According to DFT-HSE06, TiAuAl (F-43m, cubic) has a calculated band gap Eg of 1.07 eV.